r²SCAN with a full core hole run on amorphous indium-gallium oxide (1:5 In:Ga), O atom (neighbours Ga at 1.83 Å (which has 4 O), Ga at 1.89 Å (4 O), Ga at 2.14 Å (5 O); 1.45 Å from the defect) at an O vacancy (charge +2; the missing O was bonded to 1 In and 2 Ga; nearest metals Ga at 1.7 Å, Ga at 2.3 Å, In at 2.5 Å, Ga at 3.0 Å and Ga at 3.2 Å), convolved with a 1 eV broadening function, energies calibrated on the observed peak of ZnO (remark: not checked against measurements; a learned potential made the glass) finished: peak cross-section of the O K-edge absorption (1st of 3 peaks) = 1.39 Mb, peak cross-section of the O K-edge absorption (2nd of 3 peaks) = 0.60 Mb, peak cross-section of the O K-edge absorption (3rd of 3 peaks) = 0.55 Mb
r²SCAN with half a core hole run on amorphous InGaZnO4 generated with a cooling rate of 3 K/ps, O atom (neighbours Ga at 1.85 Å (which has 5 O), Zn at 1.92 Å (4 O), In at 2.22 Å (6 O)), quenched sample no. 5, free of defects, convolved with a 1 eV broadening function, energies calibrated on the observed peak of ZnO (remark: not checked against measurements; a learned potential made the glass) finished: peak cross-section of the O K-edge absorption (1st of 3 peaks) = 1.39 Mb, peak cross-section of the O K-edge absorption (2nd of 3 peaks) = 1.00 Mb, peak cross-section of the O K-edge absorption (3rd of 3 peaks) = 0.51 Mb
r²SCAN with half a core hole run on amorphous indium-gallium oxide (1:2 In:Ga), O atom (of a hydroxyl; neighbours Ga at 1.87 Å (which has 5 O), In at 2.18 Å (6 O); H at 0.984 Å; 0.98 Å from the defect) at interstitial H (charge +1; as a hydroxyl; nearest metals Ga at 2.5 Å, Ga at 2.6 Å, In at 2.7 Å, Ga at 2.7 Å and In at 2.9 Å), convolved with a 1 eV broadening function, energies calibrated on the observed peak of ZnO (remark: not checked against measurements; a learned potential made the glass; includes a lasting rearrangement of the glass) finished: peak cross-section of the O K-edge absorption (1st of 3 peaks) = 0.72 Mb, peak cross-section of the O K-edge absorption (2nd of 3 peaks) = 1.35 Mb, peak cross-section of the O K-edge absorption (3rd of 3 peaks) = 1.07 Mb
r²SCAN with half a core hole run on non-crystalline In–Ga–Zn oxide with [In]:[Ga]:[Zn] = 10:1:1, O atom (neighbours In at 2.06 Å (which has 5 O), In at 2.09 Å (6 O), In at 2.09 Å (6 O); 2.95 Å from the defect) at an O vacancy (charge 0; the missing O was bonded to 4 In; nearest metals In at 1.7 Å, In at 2.0 Å, In at 2.5 Å, In at 2.9 Å and Zn at 3.7 Å), convolved with a 1 eV broadening function, energies calibrated on the observed peak of ZnO (remark: not checked against measurements; a learned potential made the glass) finished: peak cross-section of the O K-edge absorption (1st of 3 peaks) = 0.98 Mb, peak cross-section of the O K-edge absorption (2nd of 3 peaks) = 1.04 Mb, peak cross-section of the O K-edge absorption (3rd of 3 peaks) = 0.62 Mb
r²SCAN with a full core hole run on amorphous indium-zinc oxide (1:2 In:Zn), O atom (neighbours Zn at 1.97 Å (which has 4 O), Zn at 1.99 Å (4 O), In at 2.11 Å (5 O), In at 2.23 Å (6 O)), quenched sample no. 6, free of defects, convolved with a 1 eV broadening function, energies calibrated on the observed peak of ZnO (remark: not checked against measurements; a learned potential made the glass) finished: peak cross-section of the O K-edge absorption (1st of 4 peaks) = 0.92 Mb, peak cross-section of the O K-edge absorption (2nd of 4 peaks) = 0.95 Mb, peak cross-section of the O K-edge absorption (3rd of 4 peaks) = 0.77 Mb, peak cross-section of the O K-edge absorption (4th of 4 peaks) = 0.45 Mb
LAK with a full core hole on r²SCAN geometries run on amorphous In-Ga-Zn oxide (In:Ga:Zn = 2:1:1), O atom (neighbours Ga at 1.89 Å (which has 4 O), Zn at 2.02 Å (4 O), In at 2.27 Å (6 O), In at 2.35 Å (6 O)), defect-free, quenched sample 6, 1 eV broadening, energy scale calibrated to ZnO's measured peak (remark: not checked against measurements; a learned potential made the glass) finished: peak cross-section of the O K-edge absorption (1st of 2 peaks) = 0.94 Mb, peak cross-section of the O K-edge absorption (2nd of 2 peaks) = 0.88 Mb
r²SCAN with half a core hole run on non-crystalline In–Ga–Zn oxide with [In]:[Ga]:[Zn] = 1:3:2, O atom (neighbours Ga at 1.86 Å (which has 4 O), Zn at 1.95 Å (4 O), Zn at 1.97 Å (4 O), In at 2.32 Å (6 O)), quenched sample no. 7, free of defects, convolved with a 1 eV broadening function, energies calibrated on the observed peak of ZnO (remark: not checked against measurements; a learned potential made the glass) finished: peak cross-section of the O K-edge absorption (1st of 3 peaks) = 1.30 Mb, peak cross-section of the O K-edge absorption (2nd of 3 peaks) = 1.27 Mb, peak cross-section of the O K-edge absorption (3rd of 3 peaks) = 0.55 Mb
r²SCAN with half a core hole run on amorphous indium-gallium oxide (1:1 In:Ga), O atom (neighbours Ga at 1.92 Å (which has 5 O), In at 2.08 Å (5 O), In at 2.10 Å (5 O)), quenched sample no. 6, free of defects, convolved with a 1 eV broadening function, energies calibrated on the observed peak of ZnO (remark: not checked against measurements; a learned potential made the glass) finished: peak cross-section of the O K-edge absorption (1st of 2 peaks) = 0.95 Mb, peak cross-section of the O K-edge absorption (2nd of 2 peaks) = 1.21 Mb
LAK with a full core hole on r²SCAN geometries run on amorphous gallium-zinc oxide (1:1 Ga:Zn), O atom (neighbours Ga at 1.89 Å (which has 5 O), Ga at 1.97 Å (4 O), Zn at 2.05 Å (4 O), Zn at 2.11 Å (4 O)), quenched sample no. 7, free of defects, convolved with a 1 eV broadening function, energies calibrated on the observed peak of ZnO (remark: not checked against measurements; a learned potential made the glass) finished: peak cross-section of the O K-edge absorption (1st of 2 peaks) = 1.00 Mb, peak cross-section of the O K-edge absorption (2nd of 2 peaks) = 0.99 Mb
LAK with a full core hole on r²SCAN geometries run on amorphous In-Ga-Zn oxide (In:Ga:Zn = 3:1:1), O atom (neighbours Ga at 1.85 Å (which has 4 O), Ga at 1.88 Å (5 O), Ga at 1.99 Å (5 O)), defect-free, quenched sample 7, 1 eV broadening, energy scale calibrated to ZnO's measured peak (remark: not checked against measurements; a learned potential made the glass) finished: peak cross-section of the O K-edge absorption (1st of 3 peaks) = 1.23 Mb, peak cross-section of the O K-edge absorption (2nd of 3 peaks) = 0.62 Mb, peak cross-section of the O K-edge absorption (3rd of 3 peaks) = 0.44 Mb
LAK with a full core hole on r²SCAN geometries run on amorphous indium-zinc oxide (1:5 In:Zn), O atom (neighbours Zn at 1.89 Å (which has 4 O), Zn at 1.92 Å (4 O), Zn at 1.96 Å (4 O), Zn at 2.04 Å (5 O); 3.36 Å from the defect) at an O vacancy (charge +2; the missing O was bonded to 4 Zn; nearest metals Zn at 1.7 Å, Zn at 2.1 Å, Zn at 2.9 Å, Zn at 2.9 Å and Zn at 3.0 Å), convolved with a 1 eV broadening function, energies calibrated on the observed peak of ZnO (remark: not checked against measurements; a learned potential made the glass) finished: peak cross-section of the O K-edge absorption (1st of 3 peaks) = 0.93 Mb, peak cross-section of the O K-edge absorption (2nd of 3 peaks) = 0.61 Mb, peak cross-section of the O K-edge absorption (3rd of 3 peaks) = 0.60 Mb
LAK with a full core hole on r²SCAN geometries run on amorphous indium-zinc oxide (1:1 In:Zn), O atom (neighbours Zn at 1.93 Å (which has 4 O), Zn at 2.05 Å (5 O), Zn at 2.05 Å (6 O), In at 2.12 Å (6 O)), quenched sample no. 6, free of defects, convolved with a 1 eV broadening function, energies calibrated on the observed peak of ZnO (remark: not checked against measurements; a learned potential made the glass) finished: peak cross-section of the O K-edge absorption (1st of 2 peaks) = 1.13 Mb, peak cross-section of the O K-edge absorption (2nd of 2 peaks) = 0.84 Mb
LAK with a full core hole on r²SCAN geometries run on amorphous indium-gallium oxide (2:1 In:Ga), O atom (neighbours Ga at 1.89 Å (which has 5 O), In at 2.11 Å (5 O), In at 2.27 Å (6 O), In at 2.40 Å (6 O)), quenched sample no. 8, free of defects, convolved with a 1 eV broadening function, energies calibrated on the observed peak of ZnO (remark: not checked against measurements; a learned potential made the glass) finished: peak cross-section of the O K-edge absorption (1st of 3 peaks) = 1.02 Mb, peak cross-section of the O K-edge absorption (2nd of 3 peaks) = 0.73 Mb, peak cross-section of the O K-edge absorption (3rd of 3 peaks) = 0.62 Mb
LAK with a full core hole on r²SCAN geometries run on amorphous gallium-zinc oxide (2:1 Ga:Zn), O atom (neighbours Ga at 1.85 Å (which has 4 O), Ga at 1.92 Å (4 O), Zn at 1.95 Å (3 O); 1.98 Å from the defect) at an O vacancy (charge +2; the missing O was bonded to 2 Ga and 1 Zn; nearest metals Ga at 2.3 Å, Zn at 2.3 Å, Ga at 2.4 Å, Ga at 3.1 Å and Ga at 3.4 Å), convolved with a 1 eV broadening function, energies calibrated on the observed peak of ZnO (remark: not checked against measurements; a learned potential made the glass) finished: peak cross-section of the O K-edge absorption (1st of 4 peaks) = 1.28 Mb, peak cross-section of the O K-edge absorption (2nd of 4 peaks) = 0.92 Mb, peak cross-section of the O K-edge absorption (3rd of 4 peaks) = 0.56 Mb, peak cross-section of the O K-edge absorption (4th of 4 peaks) = 0.42 Mb
r²SCAN with half a core hole run on non-crystalline In–Ga–Zn oxide with [In]:[Ga]:[Zn] = 1:1:2, O atom (neighbours In at 2.09 Å (which has 5 O), In at 2.11 Å (6 O), In at 2.18 Å (5 O)), quenched sample #7, defects: none, rearranged to lower energy, broadening: 1 eV, energy calibration: measured ZnO peak (remark: not checked against measurements; a learned potential made the glass) finished: peak cross-section of the O K-edge absorption (1st of 4 peaks) = 1.18 Mb, peak cross-section of the O K-edge absorption (2nd of 4 peaks) = 0.90 Mb, peak cross-section of the O K-edge absorption (3rd of 4 peaks) = 0.69 Mb, peak cross-section of the O K-edge absorption (4th of 4 peaks) = 0.66 Mb
r²SCAN with a full core hole run on amorphous indium-zinc oxide (1:3 In:Zn), O atom (neighbours Zn at 1.96 Å (which has 4 O), In at 2.08 Å (5 O), In at 2.15 Å (6 O), Zn at 2.26 Å (4 O)), quenched sample no. 5, free of defects, convolved with a 1 eV broadening function, energies calibrated on the observed peak of ZnO (remark: not checked against measurements; a learned potential made the glass) finished: peak cross-section of the O K-edge absorption (1st of 3 peaks) = 1.07 Mb, peak cross-section of the O K-edge absorption (2nd of 3 peaks) = 0.72 Mb, peak cross-section of the O K-edge absorption (3rd of 3 peaks) = 0.61 Mb
r²SCAN with a full core hole run on amorphous gallium-zinc oxide (1:5 Ga:Zn), O atom (neighbours Zn at 1.89 Å (which has 4 O), Ga at 1.90 Å (5 O), Zn at 1.94 Å (4 O); 3.5 Å from the defect) at an O vacancy (charge 0; the missing O was bonded to 1 Ga and 3 Zn; nearest metals Zn at 1.6 Å, Ga at 1.6 Å, Zn at 2.4 Å, Zn at 2.4 Å and Ga at 3.2 Å), convolved with a 1 eV broadening function, energies calibrated on the observed peak of ZnO (remark: not checked against measurements; a learned potential made the glass) finished: peak cross-section of the O K-edge absorption (1st of 4 peaks) = 0.89 Mb, peak cross-section of the O K-edge absorption (2nd of 4 peaks) = 0.86 Mb, peak cross-section of the O K-edge absorption (3rd of 4 peaks) = 0.46 Mb, peak cross-section of the O K-edge absorption (4th of 4 peaks) = 0.42 Mb
r²SCAN with half a core hole run on amorphous indium-zinc oxide (2:1 In:Zn), O atom (neighbours Zn at 1.98 Å (which has 4 O), In at 2.11 Å (5 O), In at 2.16 Å (5 O), In at 2.22 Å (5 O)), quenched sample no. 4, free of defects, convolved with a 1 eV broadening function, energies calibrated on the observed peak of ZnO (remark: not checked against measurements; a learned potential made the glass) finished: peak cross-section of the O K-edge absorption (1st of 2 peaks) = 1.40 Mb, peak cross-section of the O K-edge absorption (2nd of 2 peaks) = 0.91 Mb
r²SCAN with a full core hole run on amorphous indium-zinc oxide (5:1 In:Zn), O atom (neighbours In at 2.04 Å (which has 5 O), In at 2.08 Å (5 O), In at 2.20 Å (6 O)), quenched sample no. 5, free of defects, convolved with a 1 eV broadening function, energies calibrated on the observed peak of ZnO (remark: not checked against measurements; a learned potential made the glass) finished: peak cross-section of the O K-edge absorption (1st of 5 peaks) = 0.81 Mb, peak cross-section of the O K-edge absorption (2nd of 5 peaks) = 0.73 Mb, peak cross-section of the O K-edge absorption (3rd of 5 peaks) = 0.69 Mb, peak cross-section of the O K-edge absorption (4th of 5 peaks) = 0.46 Mb, peak cross-section of the O K-edge absorption (5th of 5 peaks) = 0.38 Mb
LAK with a full core hole on r²SCAN geometries run on amorphous gallium-zinc oxide (1:2 Ga:Zn), O atom (neighbours Zn at 1.95 Å (which has 4 O), Zn at 1.95 Å (4 O), Zn at 1.99 Å (3 O), Zn at 2.06 Å (4 O); 2.98 Å from the defect) at an O vacancy (charge 0; the missing O was bonded to 1 Ga and 2 Zn; nearest metals Zn at 1.3 Å, Ga at 1.6 Å, Zn at 1.7 Å, Zn at 3.4 Å and Ga at 3.5 Å), convolved with a 1 eV broadening function, energies calibrated on the observed peak of ZnO (remark: not checked against measurements; a learned potential made the glass) finished: peak cross-section of the O K-edge absorption (1st of 3 peaks) = 0.85 Mb, peak cross-section of the O K-edge absorption (2nd of 3 peaks) = 0.68 Mb, peak cross-section of the O K-edge absorption (3rd of 3 peaks) = 0.60 Mb